Relaxed structures from a DFT study of interstitial H near the interface of SiO2 on the polar faces of Al0.25Ga0.75N

They can include metastable forms and reference structures, such as a clean host or a free molecule. Learned potentials proposed many of the starting structures, and made any amorphous part.

A periodic cell (Al20Ga59H7N75O73Si33, charge -1), relaxed in r2SCAN:
267
Lattice="11.4786 0 0 -0.4415 11.4701 0 0.8757 -0.6175 24.9292" pbc="T T T"
N 2.123 8.783 0.149
N 4.679 11.151 0.378
N 8.501 7.174 0.483
N 5.446 7.94 0.603
N 9.409 4.152 0.694
N 3.299 5.742 0.717
N 0.159 6.457 0.692
N 1.896 0.377 0.818
N 6.234 4.9 0.754
N 7.795 10.33 0.825
N 10.387 1.131 0.947
N 7.239 1.902 0.869
N 1.051 3.393 0.857
Ga 3.914 9.384 0.939
N 10.784 9.572 0.886
N 4.129 2.677 0.952
Ga 8.031 5.408 1.249
Ga 1.938 7.083 1.218
Ga 10.297 7.72 1.236
Ga 6.77 0.068 1.313
Ga 3.777 0.79 1.274
Ga 11.169 4.707 1.325
Ga 7.183 8.524 1.289
Al 1.138 10.016 1.292
Al 0.625 1.636 1.442
Ga 9.024 2.388 1.414
Ga 2.807 3.988 1.419
Al 5.025 6.23 1.361
Al 9.498 10.851 1.444
Ga 5.908 3.164 1.491
H 3.998 9.269 2.749
N 8.049 5.448 3.25
N 10.289 7.719 3.225
N 1.12 9.968 3.239
N 6.777 0.084 3.291
N 3.754 0.845 3.285
N 0.657 1.633 3.317
N 11.188 4.69 3.283
N 5.031 6.236 3.292
N 1.987 7.031 3.261
N 7.17 8.48 3.267
N 9.447 10.793 3.323
N 8.994 2.403 3.361
N 5.924 3.201 3.412
N 2.828 4.01 3.363
N 4.171 9.216 3.841
Ga 1.979 0.315 3.883
Ga 10.348 1.12 3.927
Ga 4.132 2.653 3.938
Ga 1.051 3.433 3.937
Ga 9.41 4.212 3.923
Al 6.332 4.969 3.918
Al 3.28 5.767 3.91
Ga 0.186 6.481 3.873
Ga 8.535 7.222 3.894
Ga 10.792 9.503 3.871
Ga 7.663 10.271 3.921
Ga 7.227 1.868 3.961
Al 5.504 7.939 4.014
Al 2.359 8.745 3.998
Ga 4.609 11.083 4.034
N 1.958 0.336 5.842
N 6.346 4.955 5.826
N 3.252 5.761 5.831
N 10.778 9.512 5.832
N 10.339 1.11 5.872
N 7.216 1.832 5.91
N 4.128 2.652 5.892
N 1.011 3.44 5.88
N 9.46 4.211 5.88
N 0.202 6.439 5.866
N 8.553 7.238 5.862
N 5.49 7.969 5.907
N 2.363 8.718 5.922
N 7.631 10.305 5.895
N 4.627 11.056 5.99
Al 4.164 9.245 6.414
Al 6.795 0.094 6.529
Ga 3.707 0.856 6.518
Ga 0.635 1.62 6.475
Ga 9.001 2.396 6.457
Ga 5.917 3.174 6.492
Ga 2.797 3.96 6.456
Al 11.199 4.69 6.457
Ga 8.098 5.458 6.522
Al 1.931 6.963 6.468
Ga 10.328 7.736 6.467
Ga 1.05 10.037 6.493
Ga 9.441 10.78 6.457
Ga 5.036 6.211 6.552
Ga 7.226 8.497 6.551
N 11.2 4.661 8.35
N 6.793 0.107 8.423
N 0.665 1.577 8.428
N 8.996 2.382 8.386
N 2.826 3.911 8.402
N 1.945 6.94 8.372
N 10.297 7.766 8.426
N 4.201 9.226 8.371
N 9.458 10.766 8.404
N 3.682 0.89 8.474
N 5.884 3.22 8.458
N 8.054 5.439 8.487
N 5.079 6.227 8.544
N 7.169 8.479 8.513
N 1.077 10.099 8.46
Ga 2.404 8.759 8.909
Ga 10.328 1.101 8.985
Ga 7.23 1.909 9.042
Al 4.134 2.675 8.958
Ga 1.049 3.387 9.047
Ga 9.435 4.16 9.029
Ga 0.128 6.453 8.961
Ga 7.685 10.281 9.034
Ga 4.579 11.033 9.025
Al 1.968 0.371 9.071
Ga 3.294 5.667 9.058
Ga 8.541 7.231 9.13
Ga 10.793 9.532 9.092
Al 6.342 4.94 9.155
Al 5.441 8.004 9.157
N 4.102 2.73 10.797
N 10.318 1.117 10.896
N 9.451 4.098 10.945
N 0.166 6.483 10.889
N 2.38 8.685 10.853
N 2.002 0.389 11.023
N 7.274 1.914 10.995
N 1.008 3.305 10.999
N 3.218 5.713 11.046
N 7.715 10.288 10.953
N 4.55 11.019 11.027
N 6.333 4.926 11.12
N 8.558 7.235 11.075
N 10.843 9.571 11.099
Al 1.893 6.952 11.171
N 5.361 8.074 11.162
Ga 6.808 0.11 11.535
Ga 3.818 0.995 11.505
Ga 11.215 4.668 11.536
Al 0.564 1.538 11.584
Al 9.037 2.365 11.575
Ga 5.837 3.078 11.594
Ga 1.198 10.043 11.578
Ga 9.455 10.828 11.55
Ga 2.762 3.887 11.674
Ga 8.177 5.399 11.677
Ga 7.236 8.533 11.703
Al 3.961 9.331 11.654
Ga 4.989 6.212 11.813
Ga 10.351 7.735 11.767
O 5.091 1.964 13.039
O 2.681 9.742 13.101
O 11.72 0.955 13.204
H 2.798 3.766 13.192
O 6.954 -0.07 13.308
O 9.316 2.126 13.271
O 11.392 5.124 13.282
H 10.562 7.851 13.28
O 8.694 5.233 13.397
O 7.537 8.904 13.476
O 4.991 6.042 13.645
O 9.095 11.031 13.775
Si 10.301 1.075 13.982
Si 7.509 10.401 14.056
Si 10.085 5.227 14.204
Si 5.212 2.263 14.645
O 3.264 7.696 14.641
Si 2.996 9.28 14.671
O 6.383 3.41 14.777
O 4.385 10.048 14.906
Si 4.135 6.357 14.972
O 3.73 2.701 15.129
O 10.156 4 15.248
O 2.994 5.223 15.246
O 10.087 6.549 15.181
O 10.628 1.454 15.519
O 5.62 1.016 15.574
O 6.913 10.46 15.573
O 1.156 3.23 15.694
Si 2.695 3.734 15.814
O 1.849 9.566 15.774
O 7.739 5.584 15.893
Si 5.369 10.911 15.857
Si 11.07 2.95 16.031
Si 7.118 4.068 16.074
O 5.032 6.581 16.346
Si 8.931 6.665 16.287
O 8.6 8.259 16.513
O 10.867 9.668 16.587
O 8.134 3.007 16.752
Si 0.914 9.407 17.106
O 5.917 4.264 17.151
Si 9.438 9.398 17.328
O 4.865 10.561 17.341
O 3.01 3.748 17.376
O 10.625 3.062 17.597
O 8.583 10.751 17.616
Si 5.571 5.758 17.674
O 9.45 6.176 17.742
O 1.009 7.938 17.831
Si 9.066 2.966 18.092
O 1.37 10.561 18.169
O 6.901 6.275 18.496
Si 3.101 4.601 18.725
O 4.365 5.622 18.731
O 9.864 8.915 18.818
Si 5.346 -0.446 18.892
O 8.886 1.585 18.888
O 1.783 5.532 18.859
Si 8.416 5.784 18.93
Si 8.449 0.04 18.955
O 6.871 -0.031 19.138
O 4.445 0.896 19.08
O 8.571 4.169 19.075
Si 1.339 7.056 19.183
Si 1.641 -0.367 19.706
O 3.321 3.438 19.809
O 4.437 9.725 19.758
O 2.072 1.172 19.948
O 2.596 7.796 19.867
Si 3.554 1.858 20.063
O 11.142 10.901 20.131
O 11.552 6.875 20.195
Si 9.933 9.838 20.163
O 8.892 6.517 20.279
O 8.613 10.749 20.252
Si 3.229 9.074 20.63
O 2.095 10.223 20.707
Si 10.197 7.12 21.042
O 10.071 8.719 21.298
O 4.346 1.914 21.46
O 5.807 -0.226 21.982
O 3.537 8.586 22.143
O 10.114 6.434 22.533
Si 5.257 1.165 22.552
O 1.316 7.343 23.032
O 6.164 8.644 23.068
O 6.479 1.916 23.321
O 5.296 4.092 23.283
O 11.481 4.262 23.292
O 2.74 4.804 23.33
O 7.441 6.248 23.322
O 8.31 -0.573 23.447
O 10.2 1.9 23.392
O 8.777 4.079 23.392
Si 2.48 8.395 23.388
Ga 6.11 10.41 23.397
O 1.553 0.957 23.53
O 4.766 6.566 23.451
O 1.912 9.935 23.483
O 8.78 8.32 23.552
O 10.412 10.328 23.643
O 4.124 0.656 23.667
Ga 7.006 3.704 23.732
Ga 1.143 5.622 23.65
Si 8.981 6.731 23.664
Si 10.21 3.446 23.806
Si 4.208 5.094 23.84
Si 6.196 7.245 23.77
Ga 11.298 0.591 23.896
Si 2.71 -0.046 23.985
Si 8.921 9.847 23.982
H 8.083 1.264 24.772
H 1.95 2.754 24.761
H 11.611 9.057 24.794
H 5.084 2.102 24.866

A periodic cell (Al20Ga59H7N75O73Si33, charge +1), relaxed in r2SCAN:
267
Lattice="11.4786 0 0 -0.4415 11.4701 0 0.8757 -0.6175 24.9292" pbc="T T T"
N 2.288 8.839 0.42
N 8.485 7.167 0.483
N 4.622 11.06 0.577
N 9.396 4.144 0.669
N 6.236 4.88 0.734
N 3.285 5.708 0.7
N 0.121 6.431 0.664
N 5.411 7.92 0.682
N 1.033 3.387 0.84
N 10.751 9.557 0.84
N 7.781 10.314 0.837
N 1.877 0.408 0.857
N 10.371 1.123 0.921
N 7.222 1.894 0.86
N 4.13 2.691 0.947
Ga 1.875 7.019 1.088
Ga 8.026 5.395 1.238
Ga 10.274 7.712 1.204
Ga 4.095 9.304 1.193
Ga 6.792 0.076 1.341
Ga 3.742 0.842 1.298
Ga 11.146 4.682 1.305
Ga 7.212 8.509 1.296
Al 1.045 10.066 1.272
Al 0.589 1.647 1.447
Ga 9.01 2.379 1.393
Ga 2.784 3.965 1.418
Al 5.022 6.157 1.358
Al 9.479 10.85 1.429
Ga 5.91 3.158 1.493
H 3.072 7.312 2.825
N 8.045 5.449 3.234
N 2.134 7.062 3.189
N 10.285 7.729 3.198
N 4.106 9.224 3.22
N 1.094 9.998 3.197
N 6.781 0.087 3.294
N 3.73 0.846 3.277
N 0.624 1.647 3.313
N 8.98 2.401 3.34
N 11.184 4.685 3.262
N 5.006 6.211 3.275
N 7.162 8.483 3.251
N 9.445 10.793 3.304
N 5.916 3.203 3.407
N 2.812 3.973 3.356
Ga 1.95 0.347 3.882
Ga 10.326 1.121 3.931
Ga 4.137 2.632 3.949
Ga 9.384 4.195 3.923
Al 6.336 4.969 3.92
Ga 0.021 6.439 3.915
Ga 8.502 7.224 3.895
Al 5.437 7.99 3.878
Al 2.381 8.865 3.938
Ga 10.781 9.517 3.871
Ga 7.665 10.276 3.919
Ga 4.588 11.028 3.92
Ga 7.216 1.87 3.968
Ga 1.037 3.421 3.953
Al 3.319 5.653 3.97
N 1.946 0.345 5.825
N 6.337 4.976 5.814
N 3.245 5.749 5.831
N 0.207 6.458 5.828
N 8.538 7.249 5.844
N 5.423 8.027 5.784
N 2.41 8.752 5.825
N 10.785 9.518 5.814
N 10.328 1.115 5.863
N 7.202 1.841 5.901
N 4.124 2.649 5.885
N 1.004 3.445 5.878
N 9.457 4.22 5.865
N 7.631 10.311 5.874
N 4.608 11.01 5.884
Al 1.947 6.99 6.434
Al 6.775 0.091 6.493
Ga 3.709 0.841 6.492
Ga 0.622 1.622 6.487
Ga 8.99 2.398 6.465
Ga 5.909 3.188 6.498
Ga 2.789 3.945 6.482
Al 11.195 4.689 6.468
Ga 8.092 5.465 6.525
Ga 5.033 6.249 6.526
Ga 10.307 7.762 6.479
Ga 7.187 8.512 6.509
Al 4.158 9.262 6.472
Ga 1.056 10.048 6.486
Ga 9.436 10.787 6.461
N 11.197 4.678 8.342
N 1.939 6.967 8.322
N 6.772 0.111 8.386
N 3.684 0.89 8.44
N 0.662 1.581 8.424
N 8.99 2.39 8.38
N 5.877 3.231 8.447
N 2.821 3.921 8.405
N 10.294 7.776 8.414
N 4.189 9.236 8.378
N 1.079 10.101 8.438
N 9.452 10.77 8.392
N 8.048 5.448 8.472
N 5.071 6.25 8.508
N 7.146 8.484 8.468
Ga 2.391 8.762 8.941
Ga 10.32 1.105 8.991
Ga 7.22 1.913 9.037
Al 4.13 2.678 8.958
Ga 9.429 4.17 9.032
Ga 0.134 6.47 8.964
Ga 7.672 10.287 9.018
Ga 4.573 11.049 9.047
Al 1.972 0.377 9.073
Ga 1.041 3.394 9.056
Al 6.333 4.953 9.148
Ga 3.282 5.69 9.051
Ga 8.528 7.244 9.118
Ga 10.79 9.546 9.102
Al 5.435 8.013 9.169
N 4.099 2.734 10.79
N 10.313 1.122 10.89
N 9.447 4.108 10.938
N 0.168 6.495 10.881
N 2.373 8.688 10.872
N 7.709 10.295 10.931
N 2.008 0.398 11.016
N 7.267 1.92 10.984
N 1.003 3.313 10.995
N 3.213 5.727 11.029
N 4.545 11.029 11.029
N 6.329 4.936 11.103
N 8.55 7.249 11.054
N 10.842 9.586 11.094
Al 1.886 6.958 11.228
N 5.355 8.083 11.154
Ga 6.808 0.117 11.535
Ga 3.823 1.012 11.543
Ga 11.209 4.676 11.539
Al 0.563 1.543 11.58
Al 9.034 2.373 11.571
Ga 5.832 3.087 11.593
Ga 1.196 10.061 11.61
Ga 9.446 10.837 11.568
Ga 2.761 3.895 11.668
Ga 8.174 5.412 11.674
Ga 7.231 8.544 11.699
Al 3.956 9.343 11.673
Ga 4.988 6.218 11.813
Ga 10.342 7.747 11.762
O 5.071 1.966 13.036
O 2.668 9.774 13.114
O 11.724 0.948 13.192
H 2.808 3.787 13.186
O 6.956 -0.063 13.303
O 9.322 2.132 13.261
O 11.407 5.147 13.274
H 10.549 7.858 13.275
O 8.712 5.262 13.384
O 7.538 8.913 13.466
O 4.994 6.026 13.634
O 9.098 11.035 13.743
Si 10.307 1.082 13.976
Si 7.511 10.407 14.054
Si 10.099 5.24 14.202
Si 5.208 2.273 14.65
O 3.272 7.699 14.579
Si 3.007 9.283 14.683
O 6.389 3.411 14.759
O 4.405 10.04 14.902
Si 4.136 6.364 14.96
O 3.735 2.724 15.143
O 10.159 3.997 15.225
O 2.993 5.238 15.248
O 10.11 6.552 15.186
O 10.632 1.455 15.511
O 5.613 1.016 15.568
O 6.927 10.475 15.573
O 1.156 3.238 15.686
Si 2.69 3.752 15.825
O 1.899 9.543 15.828
O 7.757 5.595 15.887
Si 5.378 10.915 15.856
Si 11.071 2.954 16.023
Si 7.122 4.081 16.058
O 5.034 6.61 16.328
Si 8.952 6.671 16.291
O 8.64 8.27 16.52
O 10.925 9.659 16.644
O 8.129 3.015 16.742
O 5.911 4.288 17.123
Si 0.969 9.393 17.166
O 4.878 10.564 17.344
O 2.976 3.779 17.394
Si 9.477 9.396 17.351
O 10.62 3.069 17.586
O 8.621 10.749 17.631
Si 5.579 5.782 17.653
O 9.463 6.183 17.752
O 1.069 7.93 17.907
Si 9.061 2.972 18.08
O 1.436 10.532 18.245
O 6.91 6.29 18.484
Si 3.129 4.614 18.745
O 4.378 5.652 18.717
Si 5.371 -0.454 18.894
O 8.876 1.594 18.881
Si 8.416 5.784 18.924
O 9.884 8.912 18.851
Si 8.473 0.042 18.958
O 1.819 5.537 18.975
O 4.484 0.895 19.107
O 8.564 4.171 19.07
O 6.898 -0.069 19.16
Si 1.374 7.062 19.269
Si 1.683 -0.366 19.764
O 3.4 3.443 19.816
O 4.45 9.729 19.78
O 2.096 1.186 19.962
O 2.592 7.816 20.017
Si 3.581 1.86 20.067
Si 9.953 9.843 20.187
O 11.191 10.872 20.197
O 8.889 6.499 20.294
O 11.57 6.884 20.27
O 8.655 10.783 20.271
Si 3.266 9.114 20.701
O 2.152 10.28 20.818
Si 10.179 7.127 21.046
O 10.04 8.718 21.328
O 4.335 1.889 21.497
O 5.788 -0.265 22.066
O 3.643 8.665 22.23
Si 5.247 1.15 22.577
O 10.113 6.452 22.563
O 5.343 4.154 23.215
O 1.542 7.314 23.234
O 6.144 8.631 23.161
O 11.477 4.237 23.254
O 2.74 4.71 23.334
O 6.449 1.915 23.366
O 10.178 1.889 23.38
O 8.775 4.093 23.37
O 7.398 6.241 23.391
O 1.548 0.892 23.5
O 4.686 6.589 23.521
Si 2.681 8.395 23.516
Ga 6.026 10.373 23.502
O 8.211 -0.567 23.562
Ga 1.154 5.565 23.607
O 8.726 8.318 23.566
O 10.347 10.33 23.621
O 4.135 0.641 23.729
Ga 7.017 3.693 23.705
Si 8.955 6.733 23.664
O 1.981 9.868 23.659
Si 10.198 3.437 23.776
Si 4.205 5.057 23.814
Si 6.15 7.225 23.825
Ga 11.282 0.579 23.862
Si 2.716 -0.053 24.021
Si 8.868 9.846 23.99
H 1.942 2.749 24.743
H 11.569 9.042 24.748
H 8.06 1.248 24.763
H 5.101 2.114 24.861

A periodic cell (Al20Ga59H7N75O73Si33, net moment 1 μB), relaxed in r2SCAN:
267
Lattice="11.4786 0 0 -0.4415 11.4701 0 0.8757 -0.6175 24.9292" pbc="T T T"
N 2.273 8.857 0.403
N 8.505 7.165 0.486
N 4.625 11.046 0.58
N 9.402 4.15 0.688
N 6.233 4.893 0.742
N 3.292 5.668 0.682
N 0.173 6.441 0.703
N 5.459 7.936 0.654
N 1.029 3.384 0.849
N 10.751 9.56 0.846
N 7.79 10.322 0.84
N 1.876 0.406 0.858
N 10.372 1.125 0.93
N 7.224 1.898 0.867
N 4.136 2.677 0.953
Ga 10.301 7.704 1.231
Ga 4.091 9.278 1.196
Ga 6.792 0.076 1.346
Ga 3.744 0.831 1.305
Ga 11.156 4.695 1.338
Ga 8.026 5.401 1.251
Ga 1.942 7.027 1.252
Ga 7.235 8.511 1.3
Al 1.047 10.061 1.282
Ga 9.012 2.386 1.407
Ga 2.785 3.953 1.42
Al 5.003 6.182 1.365
Al 9.486 10.851 1.441
Al 0.591 1.647 1.458
Ga 5.909 3.167 1.498
H 3.586 7.587 2.059
N 8.036 5.445 3.243
N 10.273 7.717 3.213
N 4.115 9.242 3.248
N 1.105 9.978 3.2
N 6.78 0.087 3.3
N 3.727 0.853 3.283
N 0.629 1.639 3.322
N 11.169 4.683 3.285
N 5.012 6.212 3.285
N 1.953 7.001 3.288
N 7.163 8.482 3.254
N 9.448 10.791 3.313
N 8.977 2.4 3.351
N 5.912 3.202 3.412
N 2.809 3.993 3.357
Ga 1.953 0.325 3.879
Ga 10.328 1.12 3.933
Ga 4.124 2.652 3.944
Ga 1.032 3.431 3.947
Ga 9.392 4.205 3.925
Al 6.325 4.97 3.923
Al 3.263 5.738 3.919
Ga 0.147 6.472 3.885
Ga 8.514 7.219 3.893
Al 5.433 7.987 3.875
Al 2.381 8.76 3.897
Ga 10.784 9.496 3.865
Ga 7.664 10.271 3.917
Ga 4.582 11.036 3.927
Ga 7.214 1.871 3.968
N 1.942 0.338 5.826
N 6.33 4.972 5.82
N 3.237 5.753 5.819
N 8.527 7.245 5.849
N 5.42 8.025 5.786
N 2.407 8.739 5.82
N 10.78 9.511 5.814
N 10.323 1.111 5.868
N 7.195 1.837 5.905
N 4.118 2.648 5.886
N 0.998 3.443 5.88
N 9.445 4.213 5.874
N 0.185 6.448 5.859
N 7.627 10.308 5.877
N 4.604 11.011 5.893
Al 1.929 6.981 6.426
Al 6.772 0.087 6.49
Ga 3.702 0.841 6.484
Ga 0.621 1.621 6.476
Ga 8.985 2.396 6.46
Ga 5.902 3.185 6.491
Ga 2.784 3.956 6.461
Al 11.186 4.694 6.459
Ga 8.085 5.462 6.52
Ga 5.016 6.245 6.508
Ga 10.306 7.743 6.465
Ga 7.181 8.506 6.502
Al 4.146 9.256 6.456
Ga 1.059 10.031 6.462
Ga 9.436 10.779 6.452
N 11.189 4.667 8.344
N 1.935 6.96 8.328
N 6.768 0.106 8.386
N 3.678 0.886 8.439
N 0.656 1.576 8.42
N 8.983 2.384 8.38
N 5.871 3.226 8.447
N 2.816 3.917 8.396
N 10.283 7.771 8.413
N 4.184 9.231 8.372
N 1.073 10.094 8.428
N 9.446 10.766 8.389
N 8.042 5.444 8.474
N 5.066 6.245 8.504
N 7.14 8.48 8.468
Al 4.123 2.675 8.947
Ga 0.124 6.463 8.948
Ga 2.386 8.758 8.924
Ga 10.316 1.102 8.979
Ga 7.214 1.909 9.029
Ga 1.038 3.39 9.043
Ga 9.422 4.164 9.025
Ga 3.279 5.684 9.037
Ga 7.666 10.281 9.008
Ga 4.567 11.043 9.033
Al 1.964 0.369 9.055
Al 6.327 4.95 9.138
Ga 8.522 7.24 9.111
Ga 10.785 9.537 9.082
Al 5.429 8.008 9.156
N 4.093 2.727 10.784
N 10.308 1.118 10.884
N 9.44 4.102 10.936
N 0.16 6.488 10.872
N 2.368 8.686 10.861
N 7.701 10.289 10.927
N 1.998 0.39 11.005
N 7.262 1.915 10.98
N 1 3.308 10.988
N 3.209 5.721 11.025
N 4.54 11.023 11.023
N 6.323 4.931 11.101
N 8.544 7.243 11.052
N 10.835 9.578 11.083
Al 1.881 6.952 11.195
N 5.35 8.078 11.151
Ga 6.801 0.112 11.528
Ga 3.812 1.002 11.516
Ga 11.205 4.671 11.526
Ga 9.441 10.831 11.544
Al 0.557 1.539 11.569
Al 9.028 2.368 11.564
Ga 5.827 3.081 11.584
Ga 1.186 10.052 11.583
Ga 2.755 3.89 11.661
Ga 8.168 5.407 11.667
Ga 10.338 7.739 11.75
Ga 7.226 8.539 11.693
Al 3.951 9.336 11.663
Ga 4.981 6.214 11.804
O 5.077 1.97 13.036
O 2.681 9.756 13.111
O 11.721 0.952 13.187
H 2.805 3.781 13.18
O 6.953 -0.066 13.299
O 9.315 2.128 13.257
O 11.399 5.137 13.265
H 10.546 7.856 13.263
O 8.702 5.256 13.382
O 7.533 8.911 13.463
O 4.993 6.03 13.631
O 9.096 11.032 13.747
Si 10.303 1.078 13.967
Si 7.51 10.406 14.048
Si 10.093 5.235 14.192
Si 5.213 2.269 14.646
O 3.277 7.696 14.608
Si 3.011 9.28 14.681
O 6.392 3.41 14.765
O 4.404 10.041 14.912
Si 4.144 6.359 14.962
O 3.739 2.717 15.146
O 10.16 3.998 15.225
O 3 5.232 15.249
O 10.107 6.55 15.177
O 10.633 1.455 15.503
O 5.618 1.016 15.569
O 6.929 10.473 15.57
O 1.16 3.235 15.683
Si 2.695 3.747 15.823
O 1.894 9.548 15.819
O 7.76 5.588 15.89
Si 5.383 10.914 15.86
Si 11.074 2.952 16.015
Si 7.128 4.073 16.062
O 5.046 6.594 16.329
Si 8.955 6.667 16.287
O 8.641 8.265 16.518
O 10.924 9.657 16.642
O 8.138 3.007 16.741
O 5.923 4.275 17.134
Si 0.971 9.395 17.161
Si 9.477 9.393 17.35
O 2.981 3.775 17.392
O 4.89 10.563 17.35
O 10.629 3.064 17.581
O 8.618 10.745 17.63
Si 5.589 5.772 17.658
O 9.472 6.178 17.745
O 1.076 7.934 17.904
Si 9.071 2.967 18.078
O 1.439 10.539 18.233
O 6.92 6.284 18.485
Si 3.133 4.609 18.746
O 4.386 5.642 18.72
O 9.883 8.909 18.848
Si 5.375 -0.456 18.903
O 8.888 1.589 18.879
Si 8.429 5.782 18.923
Si 8.477 0.039 18.961
O 1.826 5.538 18.963
O 4.487 0.892 19.106
O 8.577 4.168 19.066
O 6.902 -0.063 19.165
Si 1.383 7.064 19.267
Si 1.688 -0.368 19.757
O 3.401 3.437 19.814
O 4.457 9.728 19.789
O 2.101 1.183 19.961
O 2.608 7.813 20.007
Si 3.588 1.856 20.074
Si 9.959 9.84 20.186
O 11.192 10.874 20.178
O 8.903 6.501 20.286
O 11.577 6.886 20.259
O 8.659 10.778 20.27
Si 3.272 9.107 20.712
O 2.151 10.27 20.804
Si 10.192 7.123 21.052
O 10.055 8.717 21.324
O 4.346 1.886 21.496
O 5.794 -0.263 22.077
O 3.636 8.659 22.238
Si 5.254 1.152 22.59
O 10.118 6.451 22.557
O 6.165 8.627 23.117
O 5.359 4.172 23.189
O 1.526 7.324 23.226
O 11.489 4.27 23.294
O 2.758 4.72 23.295
O 6.451 1.926 23.373
O 10.199 1.91 23.382
O 8.786 4.097 23.383
O 7.419 6.244 23.373
O 1.551 0.903 23.503
O 4.705 6.594 23.537
Si 2.666 8.399 23.532
Ga 6.025 10.358 23.512
O 8.209 -0.572 23.565
O 8.751 8.322 23.571
O 1.973 9.884 23.632
O 10.347 10.348 23.608
O 4.134 0.647 23.729
Ga 7.021 3.713 23.72
Ga 1.196 5.576 23.67
Si 8.972 6.734 23.672
Si 10.214 3.454 23.799
Si 4.214 5.06 23.813
Si 6.173 7.231 23.811
Ga 11.286 0.59 23.878
Si 2.714 -0.049 24.026
Si 8.876 9.852 23.996
H 8.062 1.255 24.77
H 1.929 2.75 24.753
H 11.571 9.036 24.754
H 5.108 2.104 24.869
